crystal; case; method; remark; minimum segregation energy over all sites, relative to a substitutional site in bulk NiAl (negative if bound) [eV]
Mn substituting for Al at the Σ3 (112)[1-10] symmetric tilt grain boundary in NiAl with the CsCl structure; one solute per 0.80 nm² of boundary area; GGA-PBEsol; not checked against measurements; -0.15